Calculated properties

compound & case & theory & remark & isotropic ²⁷Al HFCC [MHz] & ²⁷Al anisotropic hyperfine constant b (A∥ = a + 2b) [MHz] \\
\hline
AlN & complex formed by a Si substitutional on Al and the N self-interstitial, charge -1, spin 1/2, about C1 symmetry, nucleus: Al with 4 N at 1.86 to 1.90 Å, 4.98 Å from the atom with the most spin & HSE06 & this charge is never the stable one; the isotropic part lacks core polarization & 25.4 & 1.05 \\
α-Al$_{2}$O$_{3}$ & Mn substitutional on Al, charge -1, spin 5/2, about C3 symmetry, nucleus: Al with 6 O at 1.80 to 2.00 Å, 3.16 Å from the atom with the most spin, mean of 3 alike & r2SCAN on HSE06 geometries & the isotropic part lacks core polarization & 1.44 & 0.63 \\